{"compound": "isolated neutral In–Tl atom pair", "system": "lowest-energy electronic state found", "method": "scalar-relativistic r²SCAN", "HOMO energy at 1.5 Å [eV]": -5.51, "HOMO energy at 1.6 Å [eV]": -5.26, "HOMO energy at 1.8 Å [eV]": -4.91, "HOMO energy at 2 Å [eV]": -4.64, "HOMO energy at 2.2 Å [eV]": -4.40, "HOMO energy at 2.4 Å [eV]": -4.20}